Simulation summary

## GePb$_{2}$Te$_{3}$ (P$\bar{3}$m1), under 2 GPa
CAM-B3LYP results
lowest ω$_{opt}$(Γ) (< 0 if imaginary): -94.63 1/cm

## ZnInAlS$_{4}$ (zinc indium aluminum sulfide) (I$\bar{4}$)
PET-OMat-S (machine-learned potential) results
lowest ω$_{opt}$(Γ) (< 0 if imaginary): 86.38 1/cm

## Ba$_{2}$Sr$_{2}$InGa$_{3}$Al$_{4}$ (I4mm), applied [110]–[001] shear of +3%
MACE-MPA-0 (machine-learned potential) results
lowest ω$_{opt}$(Γ) (< 0 if imaginary): 57.15 1/cm

## ZrZnCu$_{4}$ intermetallic (F$\bar{4}$3m), cell parameters taken from ZrAuCu$_{4}$
PET-OMat-S (machine-learned potential) results
lowest ω$_{opt}$(Γ) (< 0 if imaginary): 91.16 1/cm